{"formula": "InGaZnO₄ (amorphous, quench rate = 270 K/ps)", "case": "O atom (bonded to 1 In and 2 Zn at 1.89 to 2.07 Å), non-defective cell, melt-quench realization 7", "xc": "r²SCAN with semicore states", "remark": "such values missed their lab check; a learned potential made the glass", "oxygen-17 quadrupolar coupling C_Q [MHz]": 3.78}